DFT results

With LDA, we obtain for Si2CGe (Fmm2) (remark: doubtful: it includes the strain energy of another functional's geometry) a formation energy of 0.4 eV atom⁻¹. Calculations on Ti2Se (C2/m) with PBEsol yield a formation energy of -0.9 eV atom⁻¹. Calculations on RuW4Ta5 (P4/mmm, no. 123) with rev-vdW-DF2 (remark: doubtful: it includes the strain energy of another functional's geometry) yield a formation energy of -0.2 eV atom⁻¹. Calculations on TaRhCu2Ni2 (Imm2) with optB88-vdW yield a formation energy of -0.2 eV atom⁻¹. Calculations on LaBaNO (Pca2_1, no. 29) with SevenNet-0 (machine-learned potential) (remark: doubtful: it relaxed to a cell whose proportions differ from the given one's by over 8%) yield a formation energy of -2.0 eV atom⁻¹. With rev-vdW-DF2, we obtain for Rh2PbSnBa2Ge4 (Amm2, no. 38) (remark: doubtful: it includes the strain energy of another functional's geometry) a formation energy of -0.5 eV atom⁻¹. With r2SCAN, we obtain for GaRu3Ti2 (P-3m1, no. 164) a formation energy of -0.8 eV atom⁻¹. With r2SCAN, we obtain for Co8NiFeMn10 (I4/mmm, no. 139) (remark: doubtful) a formation energy of -0.1 eV atom⁻¹. Calculations on Cu6Ru6Nb3Ir (P3m1) with PET-OMat-S (machine-learned potential) yield a formation energy of 0.0 eV atom⁻¹. Calculations on HgAg2SI2 (Cmc2_1, no. 36) with PBEsol yield a formation energy of -0.3 eV atom⁻¹. Calculations on Ir2RuY4 (R-3m, no. 166) with BLYP (remark: doubtful: it includes the strain energy of another functional's geometry) yield a formation energy of -0.8 eV atom⁻¹. With r²SCAN+SOC, we obtain for Sn2Si4CGe5 (R3) a formation energy of 0.2 eV atom⁻¹.